Relaxed structures from a DFT study of Sn on Si's site at the Si core of the basal 90° Shockley partial in SiC (P63mc)

They can include metastable forms and reference structures, such as a clean host or a free molecule. Learned potentials proposed many of the starting structures, and made any amorphous part.

The defect in the dipole's cell (C448Si447Sn, charge +2), relaxed in r2SCAN:
896
Lattice="19.5304 -20.1947 -1.4829 17.7455 20.1947 1.5496 0 0 12.3107" pbc="T T T"
C 7.011 -2.978 -0.085
Si 5.334 -2.253 -0.103
C 19.099 -17.97 -0.029
Si 20.903 -17.346 -0.032
C 20.981 -15.453 -0.009
C 15.687 -15.415 -0.008
Si 17.466 -14.795 -0.004
Si 22.776 -14.83 -0.003
C 17.497 -12.905 0.015
C 22.812 -12.925 0.022
Si 15.737 -12.269 0.016
Si 21.04 -12.289 0.021
Si 26.387 -12.322 0.045
C 10.427 -10.411 0.025
C 15.734 -10.394 0.034
C 21.048 -10.394 0.039
Si 13.962 -9.773 0.034
Si 19.27 -9.761 0.04
Si 24.614 -9.76 0.047
C 8.646 -7.948 0.005
Si 10.418 -7.352 0.037
C 31.818 -5.334 0.023
Si 6.934 -4.85 -0.033
Si 28.147 -4.621 0.003
C 33.757 -2.811 -0.014
Si 31.999 -2.169 -0.023
C 26.396 -10.403 0.05
C 13.939 -7.897 0.051
C 19.246 -7.864 0.058
C 24.607 -7.842 0.061
C 29.971 -7.831 0.051
Si 15.694 -7.256 0.06
Si 21.017 -7.236 0.062
Si 26.388 -7.201 0.061
C 10.411 -5.505 0.061
C 15.642 -5.374 0.083
C 20.964 -5.341 0.082
C 26.362 -5.28 0.07
Si 12.137 -4.816 0.083
Si 17.388 -4.728 0.087
Si 22.73 -4.703 0.087
C 12.083 -2.932 0.13
C 17.276 -2.835 0.109
C 22.619 -2.801 0.114
Si 15.479 -2.219 0.121
Si 20.786 -2.191 0.11
Si 26.176 -2.128 0.074
C 15.257 -0.334 0.148
C 20.582 -0.304 0.128
Si 18.765 0.323 0.122
Si 23.99 0.378 0.139
Si 10.319 -2.406 0.155
C 25.795 -0.247 0.211
Si 13.427 0.278 0.195
C 9.897 -0.573 0.451
C 8.309 -0.558 1.1
C 4.437 -2.875 1.448
Si 7.89 -2.39 1.441
C 2.929 -0.319 1.414
C 29.435 -0.003 1.364
Si 4.76 0.292 1.366
C 4.937 2.182 1.43
Si 6.778 2.765 1.438
Si 18.25 -17.329 1.512
C 23.655 -15.474 1.532
C 18.326 -15.44 1.531
Si 14.838 -14.765 1.536
Si 20.112 -14.812 1.534
Si 7.765 -7.346 1.537
C 7.778 -5.492 1.52
C 31.167 -2.811 1.539
Si 2.715 -2.214 1.452
Si 34.68 -2.19 1.531
Sn 29.161 -2.11 1.541
C 34.871 -0.292 1.5
Si 36.686 0.334 1.506
Si 31.416 0.45 1.459
C 31.576 2.309 1.514
Si 33.37 2.901 1.522
Si 28.179 3.026 1.514
C 6.819 4.673 1.494
C 28.174 4.862 1.549
Si 29.947 5.462 1.542
C 12.206 9.773 1.55
Si 10.428 10.428 1.543
C 15.8 12.307 1.531
C 21.099 12.284 1.534
Si 17.585 12.93 1.528
Si 22.87 12.89 1.534
Si 12.245 12.957 1.526
C 17.645 14.824 1.507
C 22.908 14.764 1.511
Si 14.106 15.478 1.502
Si 19.437 15.451 1.501
C 19.556 17.349 1.471
Si 17.815 17.994 1.473
C 25.486 -12.95 1.576
C 14.854 -12.889 1.553
C 20.149 -12.914 1.556
Si 13.091 -12.262 1.555
Si 18.383 -12.28 1.558
Si 23.71 -12.302 1.567
C 13.086 -10.401 1.569
C 18.386 -10.393 1.576
C 23.721 -10.396 1.582
Si 11.312 -9.799 1.566
Si 16.612 -9.762 1.577
Si 21.938 -9.761 1.582
Si 27.289 -9.759 1.592
C 11.3 -7.941 1.577
C 16.585 -7.874 1.595
C 21.923 -7.855 1.599
C 27.292 -7.826 1.598
Si 13.052 -7.293 1.592
Si 18.348 -7.244 1.601
Si 23.7 -7.223 1.603
Si 29.078 -7.181 1.588
C 13.017 -5.422 1.618
C 18.292 -5.355 1.621
C 23.66 -5.317 1.621
C 29.087 -5.221 1.577
Si 9.541 -4.914 1.601
Si 14.749 -4.75 1.627
Si 20.048 -4.718 1.625
Si 25.439 -4.671 1.625
Si 30.956 -4.694 1.566
C 19.933 -2.822 1.646
Si 18.121 -2.203 1.649
C 10.51 2.084 1.647
C 15.94 2.201 1.646
C 21.255 2.23 1.637
C 26.443 2.364 1.611
Si 12.303 2.767 1.645
Si 17.699 2.838 1.634
Si 22.98 2.892 1.626
C 12.237 4.669 1.602
C 17.616 4.725 1.607
C 22.923 4.765 1.603
Si 8.626 5.282 1.56
Si 14.019 5.328 1.6
Si 19.376 5.367 1.601
Si 24.661 5.439 1.591
C 8.634 7.214 1.554
C 13.992 7.236 1.577
C 19.34 7.258 1.58
C 24.644 7.302 1.577
C 29.95 7.323 1.563
Si 12.203 7.858 1.568
Si 17.557 7.879 1.576
Si 22.866 7.899 1.576
Si 28.178 7.933 1.565
C 17.55 9.769 1.556
C 22.856 9.767 1.561
Si 15.776 10.403 1.55
Si 21.087 10.399 1.554
Si 26.395 10.387 1.565
C 9.557 -3.086 1.665
C 14.651 -2.859 1.657
C 25.361 -2.752 1.66
Si 12.866 -2.259 1.679
Si 23.486 -2.174 1.658
C 17.924 -0.317 1.663
C 23.243 -0.28 1.7
Si 16.104 0.309 1.678
Si 21.411 0.343 1.67
Si 26.396 0.562 1.713
C 12.578 -0.377 1.761
Si 10.704 0.185 1.891
Si 7.492 0.206 2.747
C 5.619 -0.36 2.876
C 19.101 -17.97 3.048
Si 20.904 -17.346 3.046
Si 6.934 -4.85 3.045
C 7.011 -2.978 2.993
Si 5.334 -2.253 2.974
C 32.215 -0.259 2.996
Si 2.075 0.32 2.962
Si 34.043 0.355 3.032
Si 29.058 0.642 2.992
C 7.685 2.104 2.967
C 2.239 2.212 2.984
Si 4.056 2.824 2.977
Si 5.929 5.328 3.034
C 14.976 14.84 3.048
C 20.289 14.807 3.045
Si 22.071 15.423 3.041
Si 16.782 15.463 3.043
C 16.9 17.363 3.018
C 20.982 -15.453 3.069
C 15.688 -15.42 3.07
Si 17.467 -14.797 3.074
Si 22.776 -14.83 3.075
C 17.497 -12.906 3.093
C 22.812 -12.925 3.1
Si 15.737 -12.27 3.096
Si 21.04 -12.289 3.099
Si 26.387 -12.323 3.122
C 10.427 -10.41 3.102
C 15.734 -10.394 3.112
C 21.049 -10.393 3.117
C 26.396 -10.403 3.128
Si 13.962 -9.773 3.112
Si 19.27 -9.761 3.118
Si 24.614 -9.76 3.125
C 8.646 -7.948 3.082
C 13.939 -7.897 3.129
C 19.247 -7.864 3.136
C 24.607 -7.843 3.139
C 29.972 -7.832 3.129
Si 10.418 -7.351 3.115
Si 15.694 -7.256 3.137
Si 21.017 -7.236 3.141
Si 26.388 -7.205 3.142
C 10.411 -5.505 3.139
C 31.819 -5.334 3.115
C 33.764 -2.813 3.092
Si 32.011 -2.167 3.079
C 34.2 2.243 3.057
C 28.983 2.427 3.087
Si 9.544 2.69 3.138
Si 30.789 2.978 3.072
C 9.527 4.623 3.117
C 14.936 4.708 3.145
C 20.277 4.738 3.144
C 25.554 4.827 3.128
C 30.805 4.83 3.084
Si 11.319 5.292 3.131
Si 16.708 5.353 3.14
Si 22.027 5.388 3.139
Si 27.303 5.48 3.098
C 11.31 7.216 3.109
C 16.671 7.25 3.118
C 21.996 7.268 3.118
C 27.295 7.332 3.102
Si 9.529 7.857 3.094
Si 14.884 7.869 3.113
Si 20.217 7.886 3.115
Si 25.519 7.921 3.111
C 9.535 9.782 3.082
C 14.882 9.769 3.093
C 20.207 9.767 3.096
C 25.51 9.776 3.105
Si 13.105 10.408 3.087
Si 18.437 10.403 3.091
Si 23.736 10.39 3.097
C 13.127 12.322 3.07
C 18.457 12.299 3.07
C 23.738 12.261 3.078
Si 14.921 12.939 3.067
Si 20.234 12.919 3.068
C 15.642 -5.374 3.161
C 20.965 -5.342 3.16
C 26.367 -5.286 3.157
Si 12.137 -4.816 3.161
Si 17.388 -4.728 3.164
Si 22.731 -4.703 3.165
Si 28.16 -4.644 3.155
C 12.083 -2.932 3.208
C 17.276 -2.836 3.186
C 22.621 -2.803 3.19
Si 10.319 -2.406 3.233
Si 15.478 -2.219 3.198
Si 20.788 -2.194 3.186
Si 26.247 -2.139 3.223
C 15.256 -0.334 3.225
C 20.587 -0.306 3.203
Si 18.768 0.323 3.199
Si 24.04 0.413 3.233
C 13.246 2.17 3.197
C 18.609 2.214 3.176
C 23.88 2.274 3.174
Si 15.018 2.817 3.18
Si 20.354 2.856 3.17
Si 25.581 2.98 3.184
C 28.074 -2.715 3.267
C 26.112 -0.222 3.32
Si 13.426 0.278 3.273
C 9.896 -0.573 3.529
C 8.309 -0.558 4.178
Si 4.76 0.292 4.444
C 4.438 -2.875 4.526
Si 7.89 -2.39 4.519
Si 2.715 -2.214 4.53
C 2.929 -0.319 4.492
C 29.646 -0.216 4.463
C 4.937 2.182 4.508
Si 6.778 2.765 4.515
C 19.556 17.349 4.549
C 18.004 19.891 4.527
Si 18.251 -17.33 4.591
C 23.655 -15.474 4.609
C 18.327 -15.441 4.609
Si 14.838 -14.767 4.614
Si 20.112 -14.812 4.612
C 14.856 -12.889 4.631
C 20.149 -12.914 4.633
Si 13.093 -12.261 4.634
Si 18.383 -12.281 4.635
Si 23.71 -12.301 4.645
C 13.087 -10.4 4.647
Si 11.312 -9.798 4.644
Si 7.765 -7.345 4.615
C 7.778 -5.492 4.598
Si 30.928 -4.684 4.648
C 30.998 -2.771 4.616
Si 34.688 -2.19 4.618
Si 29.199 -2.103 4.649
C 34.875 -0.291 4.577
Si 36.688 0.334 4.584
Si 31.461 0.394 4.554
C 31.587 2.28 4.595
Si 33.373 2.892 4.603
C 6.819 4.673 4.571
C 28.177 4.889 4.633
Si 8.626 5.282 4.638
Si 29.949 5.47 4.633
C 8.634 7.214 4.632
C 29.953 7.33 4.642
Si 12.203 7.858 4.646
Si 28.179 7.934 4.644
C 12.206 9.773 4.628
C 17.55 9.769 4.633
C 22.856 9.767 4.638
Si 10.429 10.427 4.62
Si 15.776 10.403 4.628
Si 21.087 10.399 4.632
Si 26.395 10.388 4.643
C 15.8 12.307 4.609
C 21.099 12.284 4.611
Si 17.585 12.929 4.606
Si 22.87 12.89 4.612
Si 12.245 12.957 4.611
C 17.645 14.824 4.585
C 22.908 14.765 4.588
Si 14.109 15.477 4.589
Si 19.437 15.451 4.579
Si 17.816 17.994 4.553
C 25.486 -12.95 4.654
C 18.386 -10.394 4.653
C 23.721 -10.395 4.661
Si 16.612 -9.762 4.655
Si 21.939 -9.76 4.66
Si 27.289 -9.761 4.672
C 11.3 -7.941 4.654
C 16.585 -7.874 4.673
C 21.924 -7.854 4.677
C 27.293 -7.831 4.678
Si 13.052 -7.293 4.67
Si 18.348 -7.244 4.678
Si 23.701 -7.221 4.681
Si 29.082 -7.199 4.675
C 13.017 -5.422 4.696
C 18.292 -5.356 4.699
C 23.659 -5.316 4.699
C 29.097 -5.269 4.672
Si 9.541 -4.914 4.679
Si 14.749 -4.751 4.704
Si 20.048 -4.718 4.702
Si 25.435 -4.662 4.704
C 9.557 -3.086 4.743
C 14.65 -2.859 4.735
C 19.933 -2.823 4.722
C 25.336 -2.745 4.74
Si 18.121 -2.204 4.725
Si 23.487 -2.174 4.733
C 17.924 -0.318 4.738
Si 21.429 0.344 4.735
C 10.51 2.084 4.725
C 15.94 2.201 4.723
C 21.258 2.23 4.71
C 26.439 2.395 4.722
Si 12.303 2.767 4.723
Si 17.699 2.838 4.711
Si 22.985 2.888 4.72
Si 28.16 3.06 4.655
C 12.237 4.669 4.68
C 17.616 4.725 4.683
C 22.925 4.763 4.68
Si 14.019 5.328 4.678
Si 19.376 5.367 4.679
Si 24.663 5.438 4.671
C 13.992 7.236 4.654
C 19.34 7.257 4.657
C 24.645 7.302 4.651
Si 17.557 7.879 4.653
Si 22.867 7.899 4.653
Si 12.865 -2.259 4.756
C 12.577 -0.377 4.839
C 23.28 -0.282 4.76
Si 16.105 0.309 4.754
Si 10.704 0.185 4.968
Si 26.678 0.566 4.99
Si 7.492 0.206 5.825
C 5.618 -0.36 5.954
Si 2.074 0.321 6.04
Si 28.853 0.568 5.958
C 7.684 2.104 6.045
C 19.102 -17.97 6.127
Si 20.903 -17.346 6.124
C 20.982 -15.453 6.147
C 15.689 -15.423 6.147
Si 6.934 -4.85 6.122
C 7.011 -2.978 6.071
Si 5.334 -2.253 6.052
Si 31.975 -2.165 6.149
C 32.25 -0.27 6.089
Si 34.052 0.35 6.119
C 2.239 2.212 6.062
C 34.206 2.24 6.137
C 29.02 2.41 6.145
Si 4.056 2.824 6.055
Si 30.779 2.961 6.147
Si 5.929 5.328 6.112
C 18.457 12.298 6.148
Si 14.922 12.937 6.146
Si 20.234 12.919 6.146
C 14.979 14.836 6.129
C 20.289 14.807 6.123
Si 22.071 15.423 6.119
Si 16.784 15.462 6.123
C 16.905 17.361 6.101
Si 17.465 -14.798 6.151
Si 22.776 -14.83 6.152
C 17.497 -12.907 6.17
C 22.812 -12.925 6.178
Si 15.737 -12.27 6.173
Si 21.04 -12.289 6.177
Si 26.387 -12.323 6.201
C 10.428 -10.408 6.18
C 15.734 -10.394 6.19
C 21.049 -10.393 6.195
C 26.396 -10.404 6.206
Si 13.962 -9.772 6.19
Si 19.27 -9.761 6.196
Si 24.616 -9.757 6.203
C 8.646 -7.948 6.16
C 13.939 -7.897 6.207
C 19.247 -7.864 6.214
C 24.612 -7.836 6.217
C 29.975 -7.841 6.211
Si 10.418 -7.351 6.193
Si 15.693 -7.256 6.215
Si 21.017 -7.235 6.219
Si 26.396 -7.192 6.219
C 10.411 -5.505 6.216
C 15.642 -5.374 6.238
C 20.964 -5.341 6.237
C 26.38 -5.261 6.231
C 31.815 -5.325 6.189
Si 12.137 -4.816 6.239
Si 17.388 -4.728 6.241
Si 22.73 -4.7 6.242
Si 28.179 -4.6 6.203
C 33.739 -2.816 6.156
C 28.172 -2.609 6.194
Si 9.544 2.69 6.216
Si 20.354 2.853 6.248
C 9.527 4.623 6.195
C 14.936 4.708 6.223
C 20.277 4.737 6.22
C 25.545 4.838 6.211
C 30.814 4.825 6.16
Si 11.32 5.292 6.209
Si 16.708 5.352 6.218
Si 22.027 5.387 6.217
Si 27.295 5.487 6.18
C 11.31 7.215 6.187
C 16.672 7.25 6.195
C 21.996 7.269 6.195
C 27.293 7.338 6.182
Si 9.53 7.857 6.171
Si 14.884 7.868 6.19
Si 20.217 7.886 6.192
Si 25.517 7.923 6.189
C 9.536 9.782 6.16
C 14.883 9.768 6.17
C 20.207 9.767 6.174
C 25.509 9.778 6.182
Si 13.105 10.407 6.166
Si 18.437 10.403 6.169
Si 23.735 10.391 6.175
C 13.128 12.319 6.151
C 23.738 12.262 6.156
C 12.083 -2.932 6.286
C 17.275 -2.835 6.262
C 22.616 -2.799 6.264
Si 10.319 -2.406 6.311
Si 15.478 -2.219 6.275
Si 20.788 -2.192 6.261
Si 26.223 -2.088 6.283
C 15.256 -0.334 6.302
C 20.596 -0.305 6.271
Si 18.773 0.324 6.27
Si 24.059 0.374 6.336
C 13.246 2.17 6.274
C 18.609 2.214 6.251
C 23.869 2.261 6.257
Si 15.018 2.817 6.257
Si 25.563 2.984 6.256
C 25.85 -0.225 6.432
Si 13.426 0.278 6.35
C 9.896 -0.573 6.607
C 8.309 -0.558 7.255
C 29.633 -0.197 7.497
Si 4.759 0.292 7.522
C 4.438 -2.875 7.604
Si 7.89 -2.39 7.596
Si 2.717 -2.214 7.608
C 2.928 -0.319 7.571
Si 31.423 0.387 7.61
C 4.936 2.182 7.586
Si 6.778 2.765 7.593
C 6.819 4.673 7.649
C 19.557 17.348 7.628
Si 17.818 17.993 7.632
C 18.004 19.891 7.606
Si 18.248 -17.331 7.668
C 23.655 -15.474 7.687
C 18.326 -15.441 7.687
Si 14.835 -14.769 7.689
Si 20.111 -14.813 7.689
C 25.486 -12.95 7.732
C 14.855 -12.891 7.708
C 20.148 -12.915 7.711
Si 13.093 -12.261 7.709
Si 18.383 -12.282 7.713
Si 23.71 -12.301 7.722
C 13.086 -10.4 7.724
C 18.386 -10.394 7.731
C 23.722 -10.394 7.737
Si 11.312 -9.798 7.722
Si 16.612 -9.762 7.732
Si 21.939 -9.759 7.737
Si 27.289 -9.759 7.748
C 11.3 -7.941 7.732
Si 7.765 -7.346 7.693
Si 13.052 -7.293 7.748
Si 29.08 -7.189 7.746
C 7.779 -5.492 7.676
C 29.093 -5.249 7.736
Si 30.926 -4.673 7.724
C 30.998 -2.765 7.696
Si 34.673 -2.191 7.69
Si 29.211 -2.062 7.675
C 34.88 -0.294 7.661
Si 36.687 0.333 7.665
C 31.59 2.275 7.669
Si 33.367 2.887 7.679
Si 28.165 3.038 7.696
C 28.177 4.879 7.703
Si 8.626 5.282 7.716
Si 24.656 5.443 7.747
Si 29.949 5.464 7.703
C 8.634 7.214 7.71
C 13.992 7.235 7.732
C 19.34 7.257 7.734
C 24.641 7.307 7.73
C 29.952 7.328 7.718
Si 12.204 7.856 7.724
Si 17.557 7.878 7.731
Si 22.865 7.901 7.731
Si 28.179 7.936 7.721
C 12.207 9.77 7.706
C 17.551 9.769 7.711
C 22.855 9.769 7.716
Si 10.43 10.423 7.701
Si 15.776 10.403 7.706
Si 21.086 10.399 7.71
Si 26.395 10.388 7.72
C 15.801 12.306 7.687
C 21.099 12.284 7.689
Si 17.586 12.929 7.684
Si 22.87 12.89 7.69
Si 12.244 12.961 7.687
C 17.646 14.822 7.664
C 22.908 14.765 7.666
Si 14.104 15.476 7.664
Si 19.438 15.451 7.658
C 16.585 -7.874 7.751
C 21.924 -7.854 7.754
C 27.294 -7.826 7.754
Si 18.348 -7.243 7.756
Si 23.701 -7.218 7.758
C 13.017 -5.422 7.774
C 18.291 -5.356 7.776
C 23.659 -5.314 7.775
Si 9.541 -4.914 7.757
Si 14.749 -4.75 7.782
Si 20.046 -4.717 7.779
Si 25.437 -4.657 7.779
C 9.557 -3.086 7.821
C 14.651 -2.859 7.813
C 19.929 -2.822 7.796
C 25.342 -2.751 7.808
Si 12.866 -2.259 7.834
Si 18.12 -2.203 7.801
Si 23.477 -2.164 7.808
C 17.925 -0.317 7.811
C 23.22 -0.281 7.848
Si 16.105 0.309 7.829
Si 21.416 0.34 7.82
C 10.51 2.084 7.803
C 15.94 2.201 7.8
C 21.248 2.229 7.79
C 26.431 2.393 7.786
Si 12.303 2.767 7.8
Si 17.699 2.837 7.788
Si 22.978 2.882 7.789
C 12.237 4.669 7.757
C 17.616 4.725 7.761
C 22.92 4.763 7.758
Si 14.02 5.328 7.756
Si 19.376 5.367 7.756
C 12.578 -0.377 7.916
Si 10.704 0.185 8.046
Si 26.624 0.548 8.02
Si 7.492 0.206 8.902
C 5.619 -0.36 9.032
Si 28.827 0.556 8.981
C 7.012 -2.978 9.149
Si 5.334 -2.253 9.13
Si 2.073 0.321 9.119
C 7.685 2.103 9.123
C 2.238 2.212 9.141
Si 4.056 2.824 9.133
C 19.099 -17.97 9.206
Si 20.902 -17.346 9.202
C 20.981 -15.453 9.224
C 15.686 -15.423 9.224
Si 17.464 -14.798 9.228
Si 22.776 -14.83 9.23
C 17.497 -12.907 9.248
Si 15.737 -12.27 9.249
C 8.646 -7.948 9.238
Si 6.934 -4.85 9.2
C 33.734 -2.815 9.234
C 28.163 -2.608 9.213
Si 31.968 -2.16 9.223
C 32.234 -0.267 9.16
Si 34.037 0.349 9.193
C 34.204 2.239 9.214
C 29.007 2.402 9.207
Si 30.77 2.952 9.21
C 30.811 4.821 9.234
Si 5.929 5.328 9.189
Si 27.294 5.487 9.245
Si 9.529 7.856 9.249
C 9.535 9.78 9.238
C 14.883 9.768 9.248
Si 13.105 10.408 9.243
Si 18.437 10.403 9.246
C 13.128 12.322 9.227
C 18.458 12.298 9.226
C 23.738 12.262 9.234
Si 14.922 12.937 9.223
Si 20.234 12.919 9.224
C 14.977 14.837 9.205
C 20.29 14.807 9.201
Si 22.071 15.423 9.197
Si 16.782 15.461 9.199
C 16.896 17.361 9.175
C 22.812 -12.925 9.255
Si 21.04 -12.289 9.254
Si 26.387 -12.322 9.278
C 10.427 -10.41 9.258
C 15.734 -10.394 9.267
C 21.048 -10.394 9.272
C 26.396 -10.403 9.283
Si 13.962 -9.773 9.267
Si 19.27 -9.761 9.273
Si 24.616 -9.756 9.28
C 13.939 -7.897 9.285
C 19.246 -7.865 9.291
C 24.611 -7.836 9.294
C 29.974 -7.838 9.284
Si 10.418 -7.351 9.27
Si 15.694 -7.256 9.293
Si 21.016 -7.236 9.295
Si 26.395 -7.191 9.295
C 10.411 -5.505 9.294
C 15.642 -5.374 9.316
C 20.961 -5.342 9.314
C 26.378 -5.263 9.306
C 31.812 -5.323 9.265
Si 12.137 -4.816 9.316
Si 17.388 -4.727 9.319
Si 22.725 -4.702 9.317
Si 28.176 -4.593 9.264
C 17.277 -2.834 9.341
C 22.604 -2.804 9.336
Si 20.779 -2.191 9.337
Si 26.213 -2.09 9.345
Si 18.763 0.323 9.35
C 18.604 2.214 9.33
C 23.863 2.261 9.331
Si 9.544 2.69 9.294
Si 15.019 2.816 9.335
Si 20.35 2.854 9.323
Si 25.557 2.986 9.31
C 9.527 4.623 9.273
C 14.936 4.708 9.3
C 20.275 4.738 9.299
C 25.542 4.84 9.284
Si 11.319 5.291 9.287
Si 16.708 5.352 9.295
Si 22.025 5.388 9.292
C 11.31 7.215 9.265
C 16.672 7.25 9.273
C 21.996 7.269 9.273
C 27.292 7.339 9.256
Si 14.884 7.868 9.268
Si 20.217 7.886 9.27
Si 25.516 7.924 9.266
C 20.207 9.767 9.252
C 25.509 9.779 9.26
Si 23.735 10.392 9.252
C 12.083 -2.932 9.363
Si 10.319 -2.406 9.388
Si 15.479 -2.218 9.353
C 15.258 -0.334 9.379
C 20.572 -0.305 9.352
Si 13.427 0.278 9.428
Si 24.033 0.371 9.399
C 13.246 2.169 9.352
C 25.829 -0.226 9.501
C 9.897 -0.573 9.684
C 8.309 -0.558 10.333
C 2.929 -0.319 10.648
C 29.604 -0.199 10.566
Si 4.76 0.292 10.599
Si 18.246 -17.331 10.746
C 4.438 -2.875 10.681
Si 7.89 -2.39 10.674
Si 2.715 -2.214 10.685
Si 29.182 -2.07 10.706
C 34.863 -0.291 10.742
Si 36.681 0.334 10.744
Si 31.4 0.388 10.673
C 4.937 2.182 10.663
C 31.583 2.275 10.743
Si 6.778 2.765 10.671
Si 28.158 3.057 10.744
C 6.819 4.673 10.727
C 17.646 14.822 10.74
C 22.908 14.765 10.744
Si 14.102 15.477 10.74
Si 19.438 15.451 10.734
C 19.557 17.349 10.703
Si 17.816 17.993 10.706
C 18.001 19.891 10.687
C 23.655 -15.474 10.765
C 18.324 -15.441 10.764
Si 14.836 -14.764 10.764
Si 20.111 -14.813 10.767
C 14.855 -12.888 10.785
C 20.148 -12.915 10.789
C 25.486 -12.95 10.809
Si 13.091 -12.263 10.786
Si 18.383 -12.281 10.79
Si 23.71 -12.301 10.799
C 13.086 -10.401 10.803
C 18.386 -10.394 10.808
C 23.721 -10.395 10.814
Si 11.312 -9.799 10.799
Si 16.612 -9.762 10.81
Si 21.938 -9.761 10.815
Si 27.288 -9.759 10.825
C 11.3 -7.941 10.81
C 16.585 -7.874 10.829
C 21.921 -7.856 10.831
C 27.292 -7.829 10.831
Si 7.765 -7.346 10.77
Si 13.052 -7.293 10.825
Si 18.348 -7.243 10.833
Si 23.698 -7.222 10.835
Si 29.079 -7.192 10.818
C 7.779 -5.492 10.754
C 29.09 -5.257 10.801
Si 9.541 -4.914 10.834
Si 25.425 -4.667 10.847
Si 30.921 -4.676 10.8
C 30.984 -2.765 10.778
Si 34.682 -2.19 10.76
C 26.424 2.405 10.847
Si 33.362 2.887 10.752
C 12.237 4.669 10.835
C 17.615 4.725 10.839
C 22.92 4.764 10.836
C 28.173 4.891 10.771
Si 8.626 5.282 10.793
Si 14.02 5.328 10.833
Si 19.376 5.367 10.834
Si 24.658 5.441 10.821
Si 29.948 5.468 10.773
C 8.634 7.214 10.788
C 13.992 7.236 10.81
C 19.34 7.257 10.813
C 24.643 7.305 10.809
C 29.952 7.329 10.794
Si 12.203 7.857 10.801
Si 17.557 7.878 10.809
Si 22.866 7.9 10.809
Si 28.178 7.933 10.797
C 12.206 9.771 10.783
C 17.551 9.769 10.789
C 22.855 9.768 10.794
Si 10.43 10.425 10.776
Si 15.776 10.403 10.783
Si 21.087 10.399 10.787
Si 26.395 10.387 10.798
C 15.801 12.306 10.764
C 21.099 12.284 10.767
Si 17.586 12.929 10.761
Si 22.87 12.89 10.768
Si 12.243 12.963 10.763
C 13.017 -5.422 10.851
C 18.292 -5.355 10.854
C 23.652 -5.32 10.851
Si 14.75 -4.75 10.86
Si 20.048 -4.717 10.857
C 9.557 -3.086 10.899
C 14.651 -2.858 10.89
C 19.933 -2.821 10.879
C 25.305 -2.762 10.862
Si 12.866 -2.259 10.912
Si 18.121 -2.202 10.882
Si 23.459 -2.171 10.874
C 17.923 -0.316 10.894
C 23.197 -0.286 10.916
Si 16.105 0.309 10.91
Si 21.398 0.34 10.893
C 10.51 2.084 10.88
C 15.939 2.201 10.879
C 21.246 2.23 10.868
Si 12.304 2.767 10.878
Si 17.698 2.837 10.866
Si 22.975 2.886 10.858
C 12.579 -0.377 10.994
Si 10.705 0.185 11.124
Si 26.6 0.562 11.05
Si 7.492 0.206 11.98
Si 28.789 0.618 12.001
C 5.619 -0.36 12.109
C 28.037 -2.669 12.155
C 32.184 -0.263 12.249
Si 2.074 0.32 12.195
C 7.685 2.104 12.2
C 2.238 2.211 12.218
Si 4.056 2.824 12.211
C 16.901 17.362 12.248
Si 34.026 0.355 12.277
C 34.196 2.242 12.293
C 29.003 2.437 12.258
Si 30.769 2.97 12.273
C 30.811 4.83 12.309
Si 5.929 5.328 12.267
Si 27.299 5.479 12.324
C 11.31 7.216 12.342
C 27.294 7.331 12.337
Si 9.529 7.857 12.327
Si 14.884 7.868 12.346
Si 20.217 7.886 12.348
Si 25.518 7.921 12.345
C 9.535 9.782 12.316
C 14.883 9.768 12.326
C 20.207 9.767 12.33
C 25.51 9.776 12.338
Si 13.105 10.407 12.319
Si 18.437 10.403 12.324
Si 23.736 10.39 12.33
C 13.128 12.319 12.302
C 18.457 12.298 12.304
C 23.738 12.261 12.311
Si 14.922 12.937 12.299
Si 20.234 12.919 12.301
C 14.978 14.836 12.279
C 20.289 14.807 12.278
Si 22.071 15.423 12.274
Si 16.783 15.462 12.274
C 13.246 2.169 12.43
C 18.607 2.214 12.41
C 23.864 2.264 12.406
Si 9.544 2.69 12.371
Si 15.018 2.817 12.413
Si 20.352 2.855 12.402
Si 25.559 2.988 12.368
C 9.527 4.623 12.35
C 14.936 4.708 12.379
C 20.277 4.738 12.378
C 25.546 4.835 12.366
Si 11.319 5.292 12.364
Si 16.708 5.352 12.373
Si 22.025 5.389 12.37
C 16.672 7.25 12.351
C 21.996 7.269 12.351
C 18.003 19.891 13.761
